Computed values

Calculations on a neutral Au vacancy in Mg2Au2Ag in P4/mbm (30-atom cell) with r2SCAN yield an average DOS within approximately ±0.4 eV of the Fermi level of 0.298 states/eV per atom.